Task: estimate the r2SCAN+rVV10 result for lithium copper gallium telluride (LiCuGa2Te4) [I-42m, no. 121].
Answer: cell volume per atom 28 A^3/atom

Task: estimate the DFT-PBE result for Si4B2O11 [P-4m2, no. 115].
Answer: E_form -2.6 eV/atom

Task: estimate the r2SCAN+U result for manganese titanium tungsten oxide (MnTi6WO16) [Pmmm, no. 47].
Answer: density ρ 5.06 g/cm3

Task: estimate the DFT (r2SCAN) result for K2WTcO6 [P-6m2].
Answer: net magnetic moment μ 0.0 μB per atom

Task: estimate the DFT-PBE result for aluminum zirconium fluoride (AlZrF6) [Fm-3m, no. 225].
Answer: max. atomic moment 0.43 Bohr magnetons, μ0M 0.09 T and energy change from FM to the most stable non-FM ordering 1 meV per magnetic atom

Q: What does DFT-PBE give for iron rhodium arsenide (FeRhAs) [Pnma, no. 62]?
A: The cell volume per atom is 14 A^3/atom.

Task: estimate the DFT (r2SCAN) result for the Sr-Pd-Bi compound SrPd2Bi2 [I4/mmm, no. 139].
Answer: cell volume per atom 26 A^3/atom

Q: What does r2SCAN+U+rVV10 give for Cs2VI2Cl3 [Cmmm, no. 65]?
A: The density ρ is 3.97 g/cm3 and the energy relative to the most stable decomposition products is 38 meV atom⁻¹.

Q: What does DFT (r2SCAN) give for SrMo6Se2S6 [R-3]?
A: The density ρ is 5.63 g/cm3, the energy of cohesion is 4.85 eV/atom and the density of states at the Fermi level is 0.339 per eV per atom.

Task: estimate the DFT (r2SCAN) result for the Sc-Mn-Fe-Ni compound Sc2MnFeNi8 [P-4m2, no. 115].
Answer: density ρ 7.40 g/cm3, energy relative to the most stable decomposition products 34 meV atom⁻¹, energy of cohesion 4.74 eV/atom and density of states at the Fermi level 0.96 per eV per atom

Task: estimate the DFT-PBE result for SrCrHO2 [P3121].
Answer: density ρ 5.01 g/cm3, energy relative to the most stable decomposition products 29 meV atom⁻¹ and energy of cohesion 4.65 eV/atom

Q: What does DFT (r2SCAN) give for ScTaO4 [P21212]?
A: The cell volume per atom is 12 A^3/atom.

Q: What does DFT (r2SCAN) give for calcium manganese oxide (Ca3Mn2O7) [Cmc21, no. 36]?
A: The density ρ is 4.30 g/cm3, the energy relative to the most stable decomposition products is 2 meV atom⁻¹ and the energy of cohesion is 5.45 eV/atom.

Task: estimate the DFT-PBE result for Nb5SiB4 [Pmmn, no. 59].
Answer: net magnetic moment μ 0.0 μB per atom

Q: What does DFT (r2SCAN) give for NiAs-type nickel monotelluride [P63/mmc, no. 194] (remark: the magnetic order is undecided)?
A: The max. atomic moment is 0.46 Bohr magnetons, the μ0M is 0.00 T, the abs((N_↑ − N_↓)/(N_↑ + N_↓)) at EF is 0.0 % and the energy change from FM to the most stable non-FM ordering is -2 meV per magnetic atom.

Q: What does r2SCAN+U give for Mg2Mn3O8 [R-3m]?
A: The density ρ is 4.30 g/cm3.